First-principles data

Formula	Symmetry	System	Theory	Remark	Result
CuPd6Pt	Fm-3m	-	HSE06	-	electronic density of states near the Fermi level (within about 0.4 eV) 0.880 states/eV per atom
Pd7Rh2	P-31m	(10-10) facet, 16.3 Å thin film	HSE06	-	vacuum work function 4.73 eV
NiSn6Bi	C2/m	-	HISS	-	calculated bandgap 0.00 eV
CuPtZr4	P4/mmm	neutral zirconium-site vacancy (14-fold site), cell size N_atoms = 24	r²SCAN	-	electronic density of states near the Fermi level (within about 0.4 eV) 0.824 states/eV per atom
CrMnV4	P4/mmm	neutral manganese antisite on the vanadium site (next to 1 Cr, 4 Mn and 9 V), 24-atom simulation cell, with respect to the elemental phases	GGA-PBEsol	-	energy of formation -0.02 eV
InSnSb	P3m1	(11-20) surface, 4.3 Å film	rMS-RPBEl	-	vacuum work function 4.00 eV
ordered Sn0.125Ge0.75Si0.125	I-4	substitutional lead on the germanium site (site 2 of 3), 1-in-24 replacement	GGA-PBEsol	-	ΔE_sub 0.91 eV
ordered CdSe0.5Te0.5	P-4m2	neutral selenium antisite on the tellurium site, 32-atom simulation cell, with respect to the elemental phases	MACE-MPA-0 (machine-learned potential)	-	energy of formation -0.31 eV
ordered Pb2CdSe2.5Te0.5	P-3m1	(10-10) facet, 11.0 Å thin film	optB88-vdW	-	VBM depth below vacuum 5.27 eV
NbS5Te3W3	P3m1	substitutional antimony on the tellurium site (site 1 of 3), 1-in-12 replacement	r2SCAN+rVV10	-	electronic density of states near the Fermi level (within about 0.4 eV) 0.371 states/eV per atom
Sn2NiF6	-	Ga substituting for Ni in a sheet, 1 in 4	LDA+U	-	cell spin magnetic moment 5 μB; maximum local spin moment 1.513 μB
Rb2Se5V	C2	(001) facet, 4.9 Å thin film	HISS	not the ground state; doubtful: this k-mesh is coarse for a metal	VBM depth below vacuum 5.01 eV